Simulation summary

[HSE06] (100) FeAuZn surface in P4/nmm, 11.8 Å film: net magnetic moment μ = 1.00 μB/atom
[PBEsol] UAg2Tl2Se4 in C2/m, (010) surface, 4.2 Å film: net magnetic moment μ = 0.22 μB/atom